Calculated properties

Ca<sub>3</sub>Sc<sub>2</sub>Ti<sub>3</sub>O<sub>12</sub> (R3, #146)
functional: DFT-r2SCAN
electronic part of the relative permittivity (ε<sub>el</sub>): 4.53
min ω<sub>opt</sub>(Γ): 135 1/cm
highest phonon frequency at Γ with the non-analytical term correction: 752 1/cm

Li<sub>2</sub>SnSe<sub>3</sub> (Cc, #9)
functional: DFT-r2SCAN
electronic part of the relative permittivity (ε<sub>el</sub>): 5.20